{"compound": "K2Co2O5", "space_group": "Cmce", "method": "r2SCAN+U", "largest atomic moment [μB]": 2.80, "magnetisation [T]": 0.00, "lead of parallel spins over the best other order [meV per magnetic atom]": -510}
{"compound": "CsKH₂", "space_group": "P6₃/mmc, No. 194", "method": "r2SCAN+rVV10", "energy of formation [eV/atom]": -0.3}
{"compound": "Cr₅RuB₄", "space_group": "P4/m, No. 83", "method": "GGA-PBE", "shear modulus [GPa]": 183, "Young's modulus [GPa]": 456}
{"compound": "K4VI6", "space_group": "Im-3m", "method": "r2SCAN+rVV10", "density [g/cm³]": 3.39, "energy above competing phases [meV/atom]": 63, "cohesive energy [eV/atom]": 2.98}
{"compound": "Lu₂MgSe₄", "space_group": "Cmmm, No. 65", "method": "r²SCAN", "density [g/cm³]": 6.56, "energy above competing phases [meV/atom]": 102, "cohesive energy [eV/atom]": 4.75}
{"compound": "ReCoOsB2", "space_group": "Imm2", "method": "r²SCAN", "volume [Å³/atom]": 10}
{"compound": "WMoNi₂Ir₂", "space_group": "Pmma, No. 51", "method": "r²SCAN", "energy of formation [eV/atom]": -0.2}
{"compound": "V₄WN₅", "space_group": "P-6m2, No. 187", "method": "GGA-PBE", "calculated band gap [eV]": 0.0}
{"compound": "K₇CuF₉", "space_group": "C2/m, No. 12", "method": "r²SCAN", "largest atomic moment [μB]": 0.70, "magnetisation [T]": 0.00, "lead of parallel spins over the best other order [meV per magnetic atom]": -78}
{"compound": "CsVO(OH)2", "space_group": "Cmcm", "method": "r2SCAN+U+rVV10", "net moment [μB/atom]": 0.0}
{"compound": "RaBa₂Th₃O₉", "space_group": "P-3m1, No. 164", "method": "HSE", "calculated band gap [eV]": 4.5}
{"compound": "Li₂MnSiO₄", "space_group": "Pm, No. 6", "method": "r2SCAN+U", "energy of formation [eV/atom]": -2.6}